Simulation summary

Crystal, Space group, Case, Functional, Remark, Density of states within about 0.2 eV of the Fermi level [states/eV per atom]
FeB-type NiY, "Pnma, #62", +1.6% biaxial strain in the (001) plane, WC, -, 0.744
rhombohedral SnMgAs2, "R3m, #160", -, LDA, doubtful, 0.072